DFT results

According to ωB97M-V/C-PCM//B3LYP-D4, the aqueous cleavage of the Si-Si bond of Si(OH)3-SiH3 (a cluster model of silicon) by HF (no further explicit waters, etchant at 1 mol/L, an alternative to the lowest path found, dissociative path) (remark: this method missed its lab check) has an effective activation Gibbs energy at 25 °C (maximum rise above the lowest preceding minimum, reactants included) of 178.4 kJ mol⁻¹.
At the ωB97M-V/C-PCM//B3LYP-D4 level, the aqueous oxidation of the Si-Si bond of Si(SiH3)(CH3)(OH)-SiH3 (a cluster model of silicon with carbon) by peracetic acid (with 3 more explicit water molecules and 1 mol dm⁻³ etchant, oxidation in more than one step, not the most favourable route found) (remark: this method missed its lab check) shows an effective activation Gibbs energy at 25 °C (maximum rise above the lowest preceding minimum, reactants included) of 106.5 kJ mol⁻¹.
According to ωB97M-V/C-PCM//B3LYP-D4, the aqueous cleavage of the Si-Si bond of SiF-Si under the dimer of a nine-atom cage cut from Si(100) and capped with H (a cluster model of silicon) by HF (3 further explicit waters, etchant at 1 mol/L, associative path) (remark: this method missed its lab check) has an effective activation Gibbs energy at 25 °C (maximum rise above the lowest preceding minimum, reactants included) of 96.7 kJ mol⁻¹ and a log10 of the pseudo-first-order Eyring rate constant per bond in s⁻¹ at 25 °C and 1 mol/L etchant of -4.1.
According to ωB97M-V/C-PCM//B3LYP-D4, the aqueous cleavage of the Si-Si bond of Si(SiH3)(OH)2-SiH3 (a cluster model of silicon) by two HF (3 further explicit waters, etchant at 1 mol/L, its parts already together, an alternative to the lowest path found, associative path) (remark: this method missed its lab check) has an effective activation Gibbs energy at 25 °C (maximum rise above the lowest preceding minimum, reactants included) of 91.4 kJ mol⁻¹.
At the r²SCAN-D4/SMD//B3LYP-D4 level, the aqueous cleavage of the Si-N bond of Si(OH)3-NH2 (a cluster model of silicon nitride) by F⁻ (4 further explicit waters, etchant at 1 mol/L, an alternative to the lowest path found, associative path) (remark: this method missed its lab check; ωB97M-V's Si-N barriers are far below those from measured etch rates) shows an effective activation Gibbs energy at 25 °C (maximum rise above the lowest preceding minimum, reactants included) of 36.7 kJ mol⁻¹.
According to r²SCAN-D4/SMD//B3LYP-D4, the aqueous cleavage of the Si-Si bond of SiH3-SiH3 (a cluster model of silicon) by F⁻ with NH4⁺ (3 further explicit waters, etchant at 1 mol/L, its parts already together, a second alternative to the lowest path found, associative path) (remark: this method missed its lab check) has an effective activation Gibbs energy at 25 °C (maximum rise above the lowest preceding minimum, reactants included) of 94.3 kJ mol⁻¹.
At the LC-ωPBE-D3(BJ)/SMD//B3LYP-D4 level, the aqueous cleavage of the Si-As bond of Si(OH)3-AsH2 (a cluster model of arsenic-doped silicon) by OH⁻ (plus 3 explicit H2O, etchant conc. 1 M, proceeding associatively) (remark: this method missed its lab check) shows an effective activation Gibbs energy at 25 °C (maximum rise above the lowest preceding minimum, reactants included) of 57.4 kJ mol⁻¹ and a log10 of the pseudo-first-order Eyring rate constant per bond in s⁻¹ at 25 °C and 1 mol/L etchant of 2.7.
At the ωB97M-V/SMD//B3LYP-D4 level, Ge-H cleavage in Ge(GeH3)2(OH)-H by F⁻ (Ge cluster model, aqueous) (3 further explicit waters, etchant at 1 mol/L, a second alternative to the lowest path found, direct path with no adduct) (remark: this method missed its lab check; ωB97M-V's barriers for Ge and SiGe are far above those from measured etch rates) shows an effective activation Gibbs energy at 25 °C (maximum rise above the lowest preceding minimum, reactants included) of 152.0 kJ mol⁻¹.
According to ωB97M-V/C-PCM//B3LYP-D4, the aqueous cleavage of the Si-O bond of Si(OH)-O at a corner of the cage Si4O6, whose other corners bear H (a cluster model of SiO2) by HF with H3O⁺ (associative mechanism, 3 additional explicit waters, preformed etchant complex at 1 mol/L) (remark: this method missed its lab check) has an effective activation Gibbs energy at 25 °C (maximum rise above the lowest preceding minimum, reactants included) of 64.0 kJ mol⁻¹ and a common logarithm of the transition-state theory (TST) rate per bond per second with 1 molar pre-associated etchant at 25 °C of 1.6.
According to ωB97M-V/SMD//B3LYP-D4, the aqueous reaction Si(NH2)2NH(SiH2NH) (ring cluster model of silicon nitride) + H3PO4 with Si–N cleavage at Si(NH2)2-NH (plus 3 explicit H2O, etchant conc. 1 M, proceeding associatively) (remark: this method missed its lab check; ωB97M-V's Si-N barriers are far below those from measured etch rates) has an effective activation Gibbs energy at 25 °C (maximum rise above the lowest preceding minimum, reactants included) of 11.4 kJ mol⁻¹ and a log10 of the pseudo-first-order Eyring rate constant per bond in s⁻¹ at 25 °C and 1 mol/L etchant of 10.8.
At the LC-ωPBE-D3(BJ)/SMD//B3LYP-D4 level, H2SO4-assisted hydrolysis of the Si–O bond in Si(CH3)(OH)2-OSiH3 (a low-k organosilicate cluster model) in aqueous solution (associative mechanism, 3 additional explicit waters, preformed etchant complex at 1 mol/L) (remark: this method missed its lab check) shows an effective activation Gibbs energy at 25 °C (maximum rise above the lowest preceding minimum, reactants included) of 79.4 kJ mol⁻¹ and a common logarithm of the transition-state theory (TST) rate per bond per second with 1 molar pre-associated etchant at 25 °C of -1.1.
At the ωB97M-V/C-PCM//B3LYP-D4 level, the oxidative attack of H2O2 on the Si–Sn bond of the SiH3–SnH3 cluster model of SiGeSn in water (stepwise oxidative pathway, 1 M etchant, 3 added explicit waters) (remark: this method missed its lab check) shows an effective activation Gibbs energy at 25 °C (maximum rise above the lowest preceding minimum, reactants included) of 121.7 kJ mol⁻¹ and a log10 of the pseudo-first-order Eyring rate constant per bond in s⁻¹ at 25 °C and 1 mol/L etchant of -8.5.
According to ωB97M-V/SMD//B3LYP-D4, the oxidative attack of H2O2 on the Ge–Si bond of the Ge(SiH3)(OH)2–SiH3 cluster model of SiGe in water (stepwise oxidative pathway, 1 M etchant, 4 added explicit waters) (remark: this method missed its lab check; ωB97M-V's barriers for Ge and SiGe are far above those from measured etch rates) has an effective activation Gibbs energy at 25 °C (maximum rise above the lowest preceding minimum, reactants included) of 92.8 kJ mol⁻¹, a log10 of the pseudo-first-order Eyring rate constant per bond in s⁻¹ at 25 °C and 1 mol/L etchant of -3.5 and a decimal logarithm of the second-order Eyring rate coefficient per bond in dm³ mol⁻¹ s⁻¹ at 25 °C and infinite dilution of -3.5.
According to LC-ωPBE-D3(BJ)/SMD//B3LYP-D4, Si–N bond rupture upon H2SO4 attack on the silicon nitride model compound Si(OH)3-NH2 in aqueous media (associative mechanism, 3 additional explicit waters, preformed etchant complex at 1 mol/L) (remark: this method missed its lab check; ωB97M-V's Si-N barriers are far below those from measured etch rates) has an effective activation Gibbs energy at 25 °C (maximum rise above the lowest preceding minimum, reactants included) of 33.3 kJ mol⁻¹ and a common logarithm of the transition-state theory (TST) rate per bond per second with 1 molar pre-associated etchant at 25 °C of 7.0.
At the PBE0-D3(BJ)/SMD//B3LYP-D4 level, the wet-etch step in which aqueous OH⁻ breaks the Ge-Si bond of the SiGe cluster model GeHF2-SiH3 (plus 3 explicit H2O, etchant conc. 1 M, proceeding associatively) (remark: this method missed its lab check; rough, as its top isn't a saddle; ωB97M-V's barriers for Ge and SiGe are far above those from measured etch rates) shows an effective activation Gibbs energy at 25 °C (maximum rise above the lowest preceding minimum, reactants included) of 125.7 kJ mol⁻¹ and a log10 of the pseudo-first-order Eyring rate constant per bond in s⁻¹ at 25 °C and 1 mol/L etchant of -9.2.
According to ωB97M-V/C-PCM//B3LYP-D4, the aqueous oxidation of the Ge-H bond of Ge(GeH3)3-H (a cluster model of germanium) by H2O2 (3 further explicit waters, etchant at 1 mol/L, one-step oxidation) (remark: this method missed its lab check; B3LYP-D4 and ωB97M-V disagree, so the saddle may be misplaced; probably too high, as this functional overestimates saddles with a long O-O bond; ωB97M-V's barriers for Ge and SiGe are far above those from measured etch rates) has an effective activation Gibbs energy at 25 °C (maximum rise above the lowest preceding minimum, reactants included) of 164.3 kJ mol⁻¹ and a log10 of the pseudo-first-order Eyring rate constant per bond in s⁻¹ at 25 °C and 1 mol/L etchant of -16.0.